Cobalt-site zinc in CoSi₄ (I4/mmm) (1 in 5) was studied in SevenNet-0 (machine-learned potential), where its substitution energy E_sub equals 2.6 eV. Within DFT-LDA, tin-site cadmium (next to 4 Ag and 8 Cu) in Ag₃Cu₃Sn₂ (P4mm) (1 in 8) (remark: doubtful: it includes the strain energy of another functional's geometry) is found to have a substitution energy E_sub of -0.1 eV. Pb substituting for Sn in SnZrNb2S8 (P3m1) (1 in 4) was studied in DFT-LDA (remark: doubtful: it includes the strain energy of another functional's geometry), where its substitution energy E_sub equals 1.6 eV. Germanium-site antimony in CuAl2-type FeGe₂ (1 in 16) was studied in DFT-LDA (remark: doubtful: it includes the strain energy of another functional's geometry), where its substitution energy E_sub equals 0.8 eV. Au substituting for Pt in VRuFePt (Pmmm) (1 in 8) was studied in DFT (PBEsol) (remark: doubtful), where its substitution energy E_sub equals 1.1 eV. Antimony-site silicon (site 3 of 4) in In₅Ga₂Sb₇ (I-4m2) (1 in 14) was studied in DFT-LDA, where its substitution energy E_sub equals 1.0 eV. Within BLYP, In substituting for Si in SiP2O7 (P21/c) (1 in 4) (remark: doubtful: it includes the strain energy of another functional's geometry) is found to have a substitution energy E_sub of 4.9 eV. Rb substituting for Ba in BaPo (Fm-3m) (1 in 16) was studied in PET-MAD-S 1.6 (machine-learned potential), where its substitution energy E_sub equals 2.1 eV. Within GAM, indium-site mercury in double perovskite Ba₂InSbO₆ (1 in 4) (remark: doubtful: it includes the strain energy of another functional's geometry) is found to have a substitution energy E_sub of 4.9 eV. Aluminum-site magnesium (site 1 of 4) in InAl₄P₂As₃ (Imm2) (1 in 12) was studied in hybrid DFT (HSE06) (remark: doubtful: it includes the strain energy of another functional's geometry), where its substitution energy E_sub equals 1.2 eV. Within hybrid DFT (HSE06), gold-site mercury in Ca₄AuBi₃ (P4/mmm) (1 in 4) is found to have a substitution energy E_sub of 0.3 eV. Tantalum-site zirconium (site 1 of 2) in MnTa₂S₄Se₂ (P3m1) (1 in 8) was studied in MS-PBEl (remark: not the ground state; doubtful: it includes the strain energy of another functional's geometry), where its substitution energy E_sub equals -0.9 eV.